DFT results

[GAM] AuPd3Mg4 (space group R-3m, No. 166), neutral palladium vacancy (V_Pd) (site 2 of 2), 32-atom supercell, referenced to the pure elements (remark: doubtful: it includes the strain energy of another functional's geometry): formation energy = 2.32 eV
[HSE06] (010) CoMoGe4 surface (space group Pmc21, No. 26), 16.1 Å thick film: computed band gap = 0.00 eV
[PBEsol] Ta4Co7IrAl4 (space group Immm), close pair (remark: doubtful): interaction energy of the pair (negative for attraction) = -0.008 eV
[r²SCAN+SOC] Rh3BaGe2 (space group Imma, No. 74): density of states within about 0.4 eV of the Fermi level = 0.392 states/eV per atom